First-principles data

Task: estimate the DFT (PBEsol) result for orthorhombic BaSrCoPdN (space group Imma) (remark: doubtful: the cell and its end members may not have kept one structure).
Answer: formation energy referenced to the P4/mmm phases of Sr2CoPdN and Ba2CoPdN 12.98 meV atom⁻¹